r2SCAN run on V₅Ge (P4₂/mmc) finished: mean surface energy of the equilibrium shape = 2.456 J/m², flatness of the equilibrium shape = 1.01, elongation of the equilibrium shape = 1, sphericity of the equilibrium shape = 0.97, formation energy of a 5 nm particle = -0.023 eV per atom
r2SCAN run on Pt7Ag4 (R-3m) finished: mean surface energy of the equilibrium shape = 1.426 J/m², share of the equilibrium shape on its main form of face = 43 %, flatness of the equilibrium shape = 1.08, elongation of the equilibrium shape = 1, sphericity of the equilibrium shape = 0.91, formation energy of a 5 nm particle = 0.136 eV per atom
r²SCAN+rVV10 run on Ti₃ZnO (Pm3̄m) finished: mean surface energy of the equilibrium shape = 1.94 J/m², flatness of the equilibrium shape = 1, elongation of the equilibrium shape = 1, formation energy of a 5 nm particle = -1.054 eV per atom
PBEsol run on TiCrC2 (P63/mmc) finished: mean surface energy of the equilibrium shape = 2.82 J/m², share of the equilibrium shape on its main form of face = 44.9 %, flatness of the equilibrium shape = 1, elongation of the equilibrium shape = 1.15, sphericity of the equilibrium shape = 0.95, formation energy of a 5 nm particle = -0.310 eV per atom
r²SCAN+rVV10 run on triclinic CaSi₂O₅, face: (2 1 1) finished: mean surface energy of the equilibrium shape = 1.25 J/m², share of the equilibrium shape on its main form of face = 31 %, flatness of the equilibrium shape = 1.39, elongation of the equilibrium shape = 1.1, sphericity of the equilibrium shape = 0.88, formation energy of a 5 nm particle = -3.074 eV per atom
r²SCAN+rVV10 run on Sr₃IrZn₃ (Cmcm) finished: mean surface energy of the equilibrium shape = 0.69 J/m², share of the equilibrium shape on its main form of face = 28 %, flatness of the equilibrium shape = 1.35, elongation of the equilibrium shape = 1.12, sphericity of the equilibrium shape = 0.93, formation energy of a 5 nm particle = -0.091 eV per atom
r2SCAN run on Ruddlesden–Popper Ba₃Zr₂O₇ finished: mean surface energy of the equilibrium shape = 0.87 J/m², share of the equilibrium shape on its main form of face = 44 %, flatness of the equilibrium shape = 1.63, elongation of the equilibrium shape = 1, sphericity of the equilibrium shape = 0.86, formation energy of a 5 nm particle = -3.351 eV per atom
r2SCAN run on Ti₇Sn₄ (P6₃/mmc) finished: mean surface energy of the equilibrium shape = 1.492 J/m², share of the equilibrium shape on its main form of face = 49 %, flatness of the equilibrium shape = 1.05, elongation of the equilibrium shape = 1, sphericity of the equilibrium shape = 0.95, formation energy of a 5 nm particle = -0.153 eV per atom